Computed values

We ran r2SCAN+rVV10 with HSE06 band edges on the Cu (100) (Fm-3m)/BaS (100) (Fm-3m) interface (remark: this method failed a lab check: a barrier's change between two metals on one substrate) and found that its barrier height Φ$_{Bn}$ is 0.469 eV and its barrier height Φ$_{Bp}$ is 2.60 eV. We ran r2SCAN+rVV10 on P63/mmc Nd(0001) on Fd-3m HfMo2(111) and found that its interface separation energy is 3.53 J m⁻², its shortest nearest-neighbour distance across the interface is 2.90 angstrom and its contact potential difference Φ(Nd) − Φ(HfMo$_2$) is -1.33 eV. When RhGe/InAlP$_2$ (001) is calculated with r2SCAN with HSE06 band edges (remark: this method failed a lab check: a barrier's change between two contacts on one III–V crystal; this method failed a lab check: a barrier's change between two nitrides or other such compounds on Si or Ge), the barrier height Φ$_{Bn}$ is 1.18 eV and the barrier height Φ$_{Bp}$ is 1.05 eV. We ran HSE06 + spin-orbit coupling on the Cd$_{0.25}$Mg$_{0.75}$Se/Hg$_{0.25}$Mg$_{0.75}$Se interface on a (001) Hg$_{0.25}$Mg$_{0.75}$Se substrate and found that its band offset CBM(Hg$_{0.25}$Mg$_{0.75}$Se) − CBM(Cd$_{0.25}$Mg$_{0.75}$Se) is -0.454 eV and its computed E$_g$(Hg$_{0.25}$Mg$_{0.75}$Se) is 2.11 eV. When Sr$_2$NBr (10-14) (R-3m)/SrAgP (10-12) (P6$_3$/mmc), lattice match 2 is calculated with r2SCAN+rVV10 with HSE06 band edges, the band offset VBM(Sr$_2$NBr) − VBM(SrAgP) is -1.34 eV and the band offset CBM(Sr$_2$NBr) − CBM(SrAgP) is 0.596 eV. When HfO$_2$ (100) (P4$_2$/nmc)/TiO$_2$ (112) (I4$_1$/amd) is calculated with r2SCAN+rVV10 with HSE06 band edges, the band offset VBM(HfO$_2$) − VBM(TiO$_2$) is 0.569 eV and the band offset CBM(HfO$_2$) − CBM(TiO$_2$) is 3.28 eV. We ran r2SCAN+rVV10 with HSE06 band edges on HfO$_2$ (001) (Pbca)/SrO (100) (Fm-3m), lattice match 2 and found that its band offset VBM(HfO$_2$) − VBM(SrO) is -1.24 eV and its band offset CBM(HfO$_2$) − CBM(SrO) is -0.00718 eV. When VN (100) (Fm-3m) on a PdCoO$_2$ (0001) (R-3m) substrate, lattice match 2 is calculated with r2SCAN+rVV10, the interface separation energy is 3.25 J m⁻², the shortest nearest-neighbour distance across the interface is 2.03 angstrom and the contact potential difference Φ(VN) − Φ(PdCoO$_2$) is -0.688 eV.